First-principles data

the aqueous cleavage of the Ge-O bond of GeH2(GeH3)-OH (a cluster model of germanium) by HF with H3O⁺, 3 further explicit waters, etchant at 1 mol/L, its parts already together, associative path / PBE0-D3(BJ)/SMD//B3LYP-D4 (remark: this method missed its lab check) / reactant-complex free energy at 25 °C, referenced to the free reactants 16.4 kJ/mol
isolated Os adatom on Rh(100) / RPBE (remark: the same calculation in r2SCAN+rVV10 missed its lab check on barriers) / adatom migration barrier for hopping in the most favourable direction 1.311 eV / E_a for exchange with a surface atom 0.591 eV